First-principles data

compound	case	method	remark	Ir 4f7/2 core-electron binding energy (CEBE) from E_F on a scale anchored to one measured line [eV]	Ir 4f7/2 relative binding energy (substrate line set to zero) [eV]
Ir(111)-(2×2)-O (θ = 1/4, fcc sites)	surface Ir atom (bonded to 9 Ir, and to C and Mo of the adsorbate; 1.0 Å below the adsorbate-free surface's top heavy atom; one of 3 alike) beside reacted Mo(CO)6 (split into C5MoO5 (on Ir and O) and CO (on Ir)), adsorbed at a surface density of 0.98 × 10¹⁴ per cm²	RPBE ΔSCF on r2SCAN+rVV10 geometries	its lab check passed, but had no case like this; other products may be lower	60.68	-0.12